{"formula": "Fe2Co3Ni3", "sg": "P4mm", "case": "+1.5% biaxial strain in the (110) plane", "xc": "PBEsol", "lattice strain perpendicular to the (110) planes [%]": -0.942}